Calculated properties

monoclinic AgAlO<sub>8</sub>SSe (C2/m), C2/m order with 100% unlike pairs by HSE06 hybrid DFT -> density ρ 3.896 g/cm³, average nearest-neighbor distance ⟨d<sub>NN</sub>⟩ 1.635 Å, unit-cell parameter a 17.44 Å, b 5.169 Å, unit cell dimension c 8.139 Å, interaxial angle β in the conventional cell 119.7 °